Formula & Space group & Case & experimental value & Functional & Result \\
\hline
Ir$_{7}$CoRu$_{4}$ & No. 5 & [010] axis strained uniaxially by -3.6% & - & DFT (r2SCAN) & a 8.928 angstrom; cell length b 7.766 angstrom; c-axis length 4.697 angstrom; crystallographic density D$_{x}$ 18.69 g/cm3; average nearest-neighbour interatomic distance 2.570 angstrom; shortest Ru–X distance (X in the first shell) 2.555 angstrom \\
Sn$_{2}$Pd$_{7}$InAu$_{2}$ & No. 8 & pressure: 10 GPa & - & DFT (r2SCAN) & a 5.844 angstrom; cell length b 8.998 angstrom; c-axis length 7.344 angstrom; crystallographic density D$_{x}$ 13.08 g/cm3; average nearest-neighbour interatomic distance 2.728 angstrom; shortest In–X distance (X in the first shell) 2.701 angstrom \\
tetragonal CaTiO3 & I4/mcm & -0.75% uniaxial strain along [110] & unstrained CaTiO3 (orthorhombic, Pnma): density = 4.1 g/cm³; unstrained CaTiO3 (tetragonal I4/mcm): a = 5.498, c = 7.783 Å (high-temperature phase, above 1498 K transition) & hybrid DFT (HSE06) & a 5.339 angstrom; c-axis length 7.763 angstrom; crystallographic density D$_{x}$ 4.080 g/cm3; average nearest-neighbour interatomic distance 2.034 angstrom; shortest Ca–X distance (X in the first shell) 2.426 angstrom; longest Ca bond length in the first coordination shell 2.670 angstrom \\
Ga$_{5}$Co$_{2}$Ba & No. 71 & - & - & DFT (r2SCAN) & a 4.086 angstrom; cell length b 6.880 angstrom; c-axis length 10.60 angstrom; crystallographic density D$_{x}$ 6.729 g/cm3; average nearest-neighbour interatomic distance 2.481 angstrom \\